[DFT-HSE06] Cr-Pt-Cd compound CrPt₂Cd [#123], +2.4% strain along [110], no Poisson relaxation (remark: doubtful: the cells may be in different spin or electronic states, so their differences needn't come from the stated change): density of states within about 0.4 eV of the Fermi level = 0.416 states/eV per atom, largest spin moment on one atom = 3.454 μB